PtAgB [R-3m, rhombohedral] / r2SCAN meta-GGA / D(E_F) 0.11 per eV per atom
Ca2Pd6As2P3 [I4/mmm] / r2SCAN meta-GGA / D(E_F) 0.40 per eV per atom
NbV2S6 [C2/m, monoclinic] / r2SCAN+rVV10 / D(E_F) 0.44 per eV per atom
Sc3Ag2Al [Cmmm, orthorhombic] / r2SCAN meta-GGA / D(E_F) 0.72 per eV per atom
Ta6NbRu2 [C2/m, monoclinic] / r2SCAN meta-GGA / D(E_F) 0.60 per eV per atom
BaPtGa [P213, cubic] / r2SCAN meta-GGA / D(E_F) 0.62 per eV per atom
Pd8Cu2In [C2/m] / r2SCAN meta-GGA / D(E_F) 0.68 per eV per atom
Ag2Zn3 [C2/m, monoclinic] / r2SCAN meta-GGA / D(E_F) 0.21 per eV per atom
SrCaLa2Rh [P4/mmm, tetragonal] / r2SCAN meta-GGA / D(E_F) 0.76 per eV per atom
Y3SbP [Pnma, orthorhombic] / r2SCAN+rVV10 / D(E_F) 0.55 per eV per atom
η-Ti3NiAl2O / r2SCAN meta-GGA / D(E_F) 0.52 per eV per atom
SrAg2SnSi [I4mm] / r2SCAN meta-GGA / D(E_F) 0.30 per eV per atom
BaPtSi [P213, cubic] / r2SCAN meta-GGA / D(E_F) 0.21 per eV per atom
BaIn6Sn2 [P4/mmm, tetragonal] / r2SCAN meta-GGA / D(E_F) 0.45 per eV per atom
Y4ZnBi [F-43m, cubic] / r2SCAN meta-GGA / D(E_F) 0.48 per eV per atom
schreibersite (Fe2NiP) / r2SCAN meta-GGA / D(E_F) 0.57 per eV per atom